DFT results

rhombohedral MgCdHg₂Te₄(112̄0) surface [#160], 11.5 Å film | HSE | γ_surf: 0.21 J/m²
gamma-tellurium dioxide, Ti replacing Te, 1 in 8 | ωB97X | calculated largest gap near EF: 9.066 eV | calculated highest occupied to lowest unoccupied eigenvalue gap: 9.066 eV; vs experiment: undoped TeO2 (α, P41212): optical gap = 3.75 eV
rhombohedral CoNi₃Cu₃(112̄0) surface [#160], 4.9 Å film | SevenNet-0 (machine-learned potential) | γ_surf: 1.83 J/m²
trigonal In₆AsP₅ [#157] | HSE (remark: doubtful: it includes the strain energy of another functional's geometry) | mixing enthalpy with respect to P63mc InP and P63mc InAs: 1.700 meV per atom
hexagonal Co₄PdNi(112̄0) surface [#187], 6.3 Å film | GGA-PBEsol | average nearest-neighbour interatomic distance: 2.384 Å | slab thickness between the outermost nuclei: 5.582 Å | smallest interatomic separation: 2.328 Å
tetragonal Rb₂NiCl₅(100) surface [#107], 7.0 Å film | LDA (remark: doubtful: it includes the strain energy of another functional's geometry) | γ_surf: 0.20 J/m²
Sc5Te3 [P-31m], Lu substituting for Sc (5-fold site), 1 in 30 | HSE | electronic density of states near the Fermi level (within about 0.4 eV): 0.602 states/eV per atom
orthorhombic BaMg₂S₃ [#71], neutral S-on-Mg antisite defect, 30-atom cell, from the pure elements | vdW-DF2 | energy of formation: 4.43 eV
orthorhombic NbMo₃Ir₆Co₆ [#44] | r²SCAN | magnetic moment: 0.46 μB/atom
Fe₆Co₅Ni, film with its surfaces parallel to the (101̄0) planes, about 10 Å thick ({211} on the underlying cubic axes), with Ru for the outermost Fe | GGA-PBEsol (remark: doubtful: the cells may differ in a second way, such as a distortion that only some of them made, so their differences needn't come from the stated change) | magnetic moment: 1.94 μB/atom
monoclinic K₂P₂O₅F₂ [#15] | PBE0 | calculated largest gap near EF: 7.702 eV | calculated highest occupied to lowest unoccupied eigenvalue gap: 7.702 eV
rhombohedral K₃Mn₂O₈ [#166], neutral missing O atom (2-fold site), 26-atom cell, from the pure elements | BEEF-vdW (remark: doubtful: it includes the strain energy of another functional's geometry) | energy of formation: 2.58 eV
monoclinic Ga₂Al₃O₈(100) surface [#12], 13.5 Å film | HSE | electronic density of states near the Fermi level (within about 0.2 eV): 0.394 states/eV per atom
hexagonal Zr₅AgIn₃ [#193], neutral In-on-Ag antisite defect, 36-atom cell | GGA-PBEsol | electronic density of states near the Fermi level (within about 0.4 eV): 0.904 states/eV per atom
hexagonal Pd₂AgZn₆(101̄0) surface [#189], 19.2 Å film | r²SCAN | electronic density of states near the Fermi level (within about 0.2 eV): 0.308 states/eV per atom
Cr3Si4 [I4/mmm], (110) surface, 8.5 Å film | HSE | work function Φ: 4.37 eV